DFT-PBE run on HfAl₂ in No. 139, at the lattice parameters of TiAl₂ finished: electronic density of states near the Fermi level (within about 0.2 eV) = 0.374 states/eV per atom, average vF = 6.104 10⁵ m/s